First-principles data

According to r²SCAN+rVV10, the (1 0 1) surface of Al₂InSb₃ (Cc) has a surface energy per unit area of 0.69 J m⁻².
According to PBEsol+DMFT at 600 K with a fixed double counting, CoFe₂Mn (Fm-3m) (double counting: fixed, bands: pbesol, kelvin: 600) has a spectral weight on magnetic ions normalised to the total at the poorer edge of the DMFT energy gap, assigned 0 if there is no gap or a broad band sets it of 0.00 % and a mean long-time local moment on manganese in dynamical mean-field theory of 2.74 Bohr magnetons.